According to ωB97M-V//ωB97X-D3(BJ), the gas-phase dissociation (CF3)2C=CH2⁻ → (CF3)2CCH⁻ + H (parent molecule: hexafluoroisobutene) (remark: not checked against measurements) has a dissociation energy at 0 K of 2.85 eV.
At the DD-PBE0 on r2SCAN geometries level, an interstitial Ba atom in fluorinated silicate glass (SiOF) containing 7% F (total charge +1, EF halfway between the band edges, sample mean over cells with the metal at each cell's lowest-energy site) (remark: not checked against measurements; the glass is a bond-switching model) shows a solution energy (against a free Ba atom) of -3.38 eV.
At the RPBE + dilute-defect thermodynamics level, Si vacancy in TaSi2 (P6222) (remark: not checked against measurements) shows an effective formation energy at low temperature (stoichiometric crystal) of 1.74 eV.
According to rev-vdW-DF2//r2SCAN+rVV10, MoO2Cl2 adsorbed on chlorinated rutile TiO2(110) with 2.6 terminal and 2.6 bridging Cl per nm² (0.87 intact molecules per nm²) (remark: not checked against measurements; depends on the slab's thickness) has an adsorption energy (negative if bound) of -1.07 eV.
According to HSE06-D3(BJ)//r2SCAN+rVV10, the reaction Ru(dmbd)(CO)3 → Ru(dmbd)(CO)2* + CO (Ru(dmbd)(CO)3 = tricarbonyl(2,3-dimethylbutadiene)ruthenium) at a full inhibitor layer of (dimethylamino)trimethylsilane (bound by SiMe3(NMe2) + H* → SiC3H9* + C2H7N; 0.7 per nm²) on methylated amorphous SiO2 (a model of SiOCH), with 2.8 Si-CH3 and 1.4 OH per nm² (1.45 nm² cell) (remark: not checked against measurements; from a constrained structure, not a true saddle; one patch of a glass that a learned potential made; the slab may have a lower form) has a transition-state energy (relative to the separated reactants) of 1.28 eV, an activation barrier (from the adsorbed state) of 1.93 eV and a shift of the transition-state energy by the inhibitor (inhibited less uninhibited surface, each at its best site) of 0.33 eV.
According to ωB97M-V//ωB97X-D3(BJ), the product complex of the gas-phase protolysis WH2Cp2 + HI → WH2CpI + CpH (multiplicity: singlet) (remark: not checked against measurements) has an enthalpy at 298 K relative to the separated reactants of -25.0 kJ/mol.
At the HSE06 level, a Mn substitutional in diamond cubic Si (Fd-3m, cubic) (charge -2, spin 5/2, about Td symmetry, nucleus: Si with 3 Si at 2.33 Å and 1 Mn at 2.43 Å, 2.43 Å from the atom with the most spin, mean of 4 alike) shows a net spin on the atom (in its Voronoi cell) of 0.019 electrons, a net s spin on the atom (in its PAW sphere) of -0.010 electrons, a net p spin on the atom (in its PAW sphere) of -0.020 electrons and a net d spin on the atom (in its PAW sphere) of 0.009 electrons.
According to r2SCAN, Sr replacing Hf in ZrHfO4 (Pc, monoclinic) (polar orthorhombic phase, Hf and Zr in alternate (001) planes, charge -2, atom: O with 1 Zr at 1.99 Å, 1 Hf at 2.01 Å and 1 Sr at 2.26 Å, 2.3 Å from the defect) has a Bader charge of O (ground state) of -1.31 e and a change in the Bader charge of O (from the perfect crystal) of 0.01 e.
At the r2SCAN with HSE06 band edges level, interstitial C in YAG (Y3Al5O12) (Ia-3d) (in the growth that favours it most, with chemical potentials relative to the elements of 0 eV for C) (remark: a lower state may be missing; an unsure finite-size correction; not checked against measurements) shows a formation energy with Fermi level at valence band top (charge +4) of -5.44 eV and a formation energy with Fermi level at valence band top (charge +3) of -2.56 eV.
According to harmonic transition-state theory on r2SCAN+rVV10//rev-vdW-DF2, the reaction cyclo[CH(Si)CHCHCHCH]* → (Cp)* + Si* on Sc/Si-terminated ScSi(010) (axes c < a < b) (remark: the same calculation in rev-vdW-DF2 missed its lab check on barriers; the saddle has no imaginary mode on a rigid slab) has a log10 of the forward rate constant in s⁻¹ (200 °C) of 9.9, a log10 of the forward rate constant in s⁻¹ (300 °C) of 10.3 and a log10 of the forward rate constant in s⁻¹ (400 °C) of 10.6.
At the r2SCAN+rVV10 on r2SCAN geometries level, cleavage along the (100) plane of LiF (Fm-3m, cubic) (cleavage across an interplanar gap of 1.99 Å, exposing Li and F atoms on each side) (remark: not checked against measurements) shows a relaxed work of separation (both faces together, in the 1×1 cell) of 1.114 J/m², a rigid work of separation (both faces together, unrelaxed) of 1.15 J/m² and a peak traction (in rigid separation, estimated at r2SCAN's peak opening) of 9.90 GPa.
According to CCSD(T)//ωB97X-D3(BJ), gaseous Al(OH) (name: hydroxoaluminium) (remark: not checked against measurements) has a vertical ionization energy of 9.07 eV and an adiabatic ionization energy of 8.97 eV.
According to HSE06, an O atom (bonded to 2 Si at 1.59 to 1.60 Å with an angle of 141°; 5.9 Å into the amorphous SiO2 from the interface) in a stack of SiO2/Si(111) interface (remark: one small model of the interface) has an intrinsic-atomic-orbital (IAO) charge of O (ground state) of -0.93 e.
At the harmonic transition-state theory on r2SCAN+rVV10//rev-vdW-DF2 level, the reaction Ir(CH2CHCHCH2)(Cp)* + O* → Ir(CH2CHCCH2)(Cp)* + OH* on Ir(211) (remark: the same calculation in rev-vdW-DF2 missed its lab check on barriers; the barrier may be far too high, as the path may not begin at the reactant's lowest pose) shows a log10 of the forward rate constant in s⁻¹ (200 °C, per site at unit coverages) of -12.7, a log10 of the forward rate constant in s⁻¹ (300 °C, per site at unit coverages) of -8.0, a log10 of the forward rate constant in s⁻¹ (400 °C, per site at unit coverages) of -4.8 and a log10 of the backward rate constant in s⁻¹ (300 °C, per site at unit coverages) of -17.1.
At the HSE06 + Boltzmann transport with a constant mean free path level, Heusler SnPd2Y (cell and coordinates from the r²SCAN meta-GGA) (remark: not checked against measurements; the lattice has imaginary phonons at 295 K in one or more functionals) shows a transverse orbital magnetoresistance Δρ/ρ (averaged over three axes, with field times mean free path at 100 T nm) of 1.3 %, a transverse orbital magnetoresistance Δρ/ρ (averaged over three axes, with field times mean free path at 1000 T nm) of 36 %, a longitudinal orbital magnetoresistance Δρ/ρ (averaged over three axes, with field times mean free path at 100 T nm) of 0.96 % and a longitudinal orbital magnetoresistance Δρ/ρ (averaged over three axes, with field times mean free path at 1000 T nm) of 24 %.
At the r2SCAN+rVV10//rev-vdW-DF2 level, IrI3 (Fddd, orthorhombic) (remark: not checked against measurements) shows a harmonic free energy of formation at 200 °C (from solid Ir and I2 gas at 1 bar) of -0.183 eV/atom, a harmonic free energy of formation at 300 °C (from solid Ir and I2 gas at 1 bar) of -0.121 eV/atom and a harmonic free energy of formation at 400 °C (from solid Ir and I2 gas at 1 bar) of -0.060 eV/atom.